| crystal | symmetry | case | functional | remark | result |
|---|---|---|---|---|---|
| F-exchanged hydroxylated monoclinic HfO<sub>2</sub>(-111) slab with 2.3 terminal and 2.3 bridging OH nm⁻² and 3.1 F nm⁻² in place of OH | - | recoil ejection of F from the surface, F recoil perpendicular to and away from the surface, site 1.11 Å below the outermost atom, 2 F–Hf surface bonds, cell area 1.31 nm², 0 K | r2SCAN | - | mean F–Hf anchoring bond length, pre-kick 2.11 Å; Bader effective charge of the struck fluorine atom before momentum transfer -0.74 e; average net atomic charge (Bader) per Hf atom bonded to it before the recoil is applied 2.67 e |
| O-covered InP(110) at a coverage of 16.3 O atoms/nm², starting from the clean surface | - | 1.47 nm² supercell | r2SCAN+rVV10 | a rebuilt layer, which a real surface needn't reach | initial-state mean Bader charge of the surface indium atoms that go on to bond 1 added O 0.93 e; mean net atomic charge (Bader) after modification, surface In with 1 added O neighbours 1.15 e; mean d(In–P) of intact back bonds, pre-modification, surface In receiving 1 added O 2.563 Å; mean bond distance from surface In carrying 1 added O to its back-bonded P neighbors, intact bonds, after modification 2.540 Å |
| diffusion of Si along the (11-23)[1-100] symmetric tilt GB in hcp Ru | - | - | PBEsol | the same calculation in r2SCAN missed its lab check | relative energy of substitutional Si, referenced to the most stable Si state there 0.00 eV; E(Si_Ru + V_Ru pair) − E(most stable Si state there) 1.46 eV; energy of the Si interstitial/interstitialcy relative to the lowest-energy Si configuration there 0.77 eV |
| α-quartz SiO2 | P3221 | N on O's site next to interstitial H, net spin 1 μB at charge -1 and 0 μB at charge -2, in a metastable form at charge -2 | r2SCAN | one charge is never the lowest (negative U); the pair isn't bound at some charges; such energies were too low in their lab check | vertical absorption energy for exciting an electron from the defect at charge -2 to the conduction band 3.31 eV; vertical emission energy for recombination of a valence band hole with the defect in charge state -2 3.30 eV |
| Co(CH<sub>2</sub>CHCH<sub>2</sub>)(CO)<sub>3</sub>* → Co(CH<sub>2</sub>CHCH)(CO)<sub>3</sub>* + H* on Co(0001) | - | - | RPBE//rev-vdW-DF2 | this method puts whole depositions too far uphill; a ligand is bound by another atom than usual | ΔE<sub>rxn</sub> (species adsorbed separately) -0.18 eV |
| beta-Ga<sub>2</sub>O<sub>3</sub> | - | vanadium on the Ga site, charge +1, spin 1/2, on the Ga site with 6 O at a mean 2.00 Å, about Cs symmetry, nucleus: O with 1 V at 1.87 Å and 2 Ga at 1.89 Å, 1.87 Å from the atom with the most spin | HSE06 | - | ¹⁷O hyperfine coupling (A<sub>xx</sub> + A<sub>yy</sub> + A<sub>zz</sub>)/3 6.10 MHz; uniaxial hyperfine constant b of the oxygen-17 nucleus (A∥ = a + 2b) 1.67 MHz; e²qQ/h for ¹⁷O 4.83 MHz; quadrupole asymmetry parameter 0.01; Voronoi spin population of the atom -0.022 electrons; net s-electron spin within the atom's projector augmented-wave sphere -0.001 electrons |
| Mo(110)-(2×1)-O with O in threefold hollows at half-monolayer coverage | - | band of the symmetric Si-C stretch of CH3 bonded to Si (one mode per cell) at the reacting site after the step SiMe3(NMe2) → SiMe3* + NMe2*, 1.1 nm² surface cell | PBEsol | such values missed their lab check in r2SCAN+rVV10; the product may have lower forms | harmonic frequency ω 615 cm-1 |
| short-circuited Pt(111)/wurtzite AlN(0001)/Pt(111) capacitor | - | 8 cation planes thick, fcc Pt strained to fit the film, abrupt single-domain model, with 1/3 H added for each outermost cation at its top interface, polarized away from the top interface | RPBE on r2SCAN+rVV10 geometries | not checked against measurements; an electrode reconstructed; an electrode reconstructed in the reference capacitor; includes any change in the interface's reconstruction | energy change from the stoichiometric interface, relative to H<sub>2</sub> at 0 K, uncorrected -0.81 eV per H added |
| oxygen vacancy with incorporated nitrogen near the interface between amorphous HfO<sub>2</sub> and the amorphous In<sub>2</sub>O<sub>3</sub> beneath it | - | a-In<sub>2</sub>O<sub>3</sub> side of interface 1, d = 1.3 Å | HSE06 | one site in one model; the passivant doesn't stay bonded at the defect | M<sub>tot</sub> (spin) for charge state +5 0.00 μB; minimum bond length at the N atom (N–O bond), charge state +5 1.214 Å; partial charge of the nitrogen atom from intrinsic atomic orbitals, charge state +5 0.38 e |
| bare Rh(111) | - | ordered monolayer of the phosphonic acid C6H2F5O3P (R-PO(OH)2 → RPO3H* + ½ H2, R = pentafluorophenyl), 4.02 molecules per nm², 2 per cell | rev-vdW-DF2 | not checked against measurements | energy change per molecule on reaction of the gas with the uncoated surface (negative if energy is released) -1.95 eV; energy change per unit area on reaction of the gas with the uncoated surface (negative if energy is released) -7.9 eV/nm²; φ (uncoated substrate) 5.45 eV |
| an O vacancy near the interface of orthorhombic HfO2(100) on amorphous SiO2 | - | 5.7 Å into the orthorhombic HfO2 from interface 2, at a site bonded to 3 Hf | HSE06 | one site in one model | M<sub>tot</sub> (spin) for charge state -1 1 μB; shortest Hf-Hf distance across the vacancy in charge state -1 3.33 Å; maximum on-site spin moment from Hirshfeld partitioning, on Hf, charge state -1 0.19 μB |
| Ge(111), with one H on each top Ge atom | - | etch step (*Ge)GeCl3 + H(g) → *Ge• + GeHCl3(g) (H• breaking the last Ge-Ge back bond), 1.25 nm² cell | RPBE//r2SCAN+rVV10 | not checked against measurements; its electronic state is in doubt | reaction energy ΔE = E(separated products) − E(separated reactants) -1.65 eV; reaction energy with products still adsorbed, relative to the separated reactants -1.47 eV; product desorption energy -0.17 eV |